Formula; Space group; Theory; Formation energy [eV per atom]
cubic MgBiSrBaO6; F-43m; DFT (r2SCAN); -2.15